Computed values

According to DFT (PBEsol), Ag2Bi2ZrO4Se2 (I4/mmm) has a harmonic mean of the directional hole effective masses of 0.535 m0 and a median optical transition energy of 3.907 eV.
According to DFT (r2SCAN), MgZnSn2O6 (R3) has a harmonic mean of the directional hole effective masses of 1.876 m0.
At the DFT (PBEsol) level, HfSi3O8 (C2/m) shows a harmonic mean of the directional hole effective masses of 1.525 m0.
At the optB88-vdW level, ZnGaAlS4 (I-4) shows a harmonic mean of the directional hole effective masses of 0.540 m0.
According to r2SCAN+D3(BJ), Bi2Sb2STe5 (R3m) has a harmonic mean of the directional hole effective masses of 0.308 m0.
At the LDA (VWN) level, AlPSiS (P3m1) shows a harmonic mean of the directional hole effective masses of 0.583 m0.
At the DFT (r2SCAN) level, AlBiO3 (C2/m) (-2% biaxial strain in the (001) plane) shows a harmonic mean of the directional hole effective masses of 1.308 m0, a median optical transition energy of 6.902 eV, an energy relative to the unstrained structure of 5.027 meV/atom and a half-trace of the in-plane stress tensor (compression negative) of -3.104 GPa.
According to r2SCAN+D3(BJ), C6H14Fe2N4O4S2 (P-1) (remark: doubtful) has a harmonic mean of the directional hole effective masses of 4.384 m0.
According to DFT (r2SCAN), CdScAlS2Te2 (C2) has a harmonic mean of the directional hole effective masses of 0.807 m0.
According to DFT (r2SCAN), Ca4N2ClI (R-3m) has a harmonic mean of the directional hole effective masses of 0.825 m0.
According to DFT (PBEsol), Pb2Zn5S5Se2 (R3m) has a harmonic mean of the directional hole effective masses of 0.401 m0.
According to LMBJ, Cd3HgSSe3 (Pm) has a harmonic mean of the directional hole effective masses of 0.400 m0.
According to DFT (LDA), C16H12S2 (P2_1) (remark: doubtful) has a harmonic mean of the directional hole effective masses of 6.058 m0.
According to DFT (PBEsol), C14H18Br2At2N2 (P-1) (remark: doubtful: the cell isn't fully relaxed) has a harmonic mean of the directional hole effective masses of 3.785 m0.
According to DFT (PBEsol), Zn2CdSnO4 (Imm2) has a harmonic mean of the directional hole effective masses of 0.394 m0.
According to r2SCAN+D3(BJ), GeCl3F3Si (C2/m) (at 3 GPa) has a harmonic mean of the directional hole effective masses of 1.331 m0.
At the DFT (PBEsol) level, GdSbO4 (P2/c) (remark: doubtful) shows a harmonic mean of the directional hole effective masses of 1.706 m0.
According to hybrid DFT (HSE06), Ta3NbO10 (Cm) (remark: doubtful) has a harmonic mean of the directional hole effective masses of 2.054 m0.
According to optB88-vdW, C10H4F3NO2S (P2_1/c) (remark: doubtful) has a harmonic mean of the directional hole effective masses of 5.247 m0.
According to WC, O3-NaCoO2 (R-3m) has a harmonic mean of the directional hole effective masses of 4.375 m0.
According to DFT (r2SCAN), HfTi2SiC4 (P3m1) (remark: doubtful) has a harmonic mean of the directional hole effective masses of 1.328 m0.
At the WC level, Sr2BiSbO4BrCl (Pm) (at 4 GPa) shows a harmonic mean of the directional hole effective masses of 1.280 m0.
At the rev-vdW-DF2 level, dehydroxylated pyrophyllite (Al2Si4O11) (P-1) shows a harmonic mean of the directional hole effective masses of 4.041 m0.
According to DFT (PBEsol), β-tungstia (Pbcn) (uniaxial strain ε = +3.6% along [001]) (remark: doubtful) has a harmonic mean of the directional hole effective masses of 1.601 m0.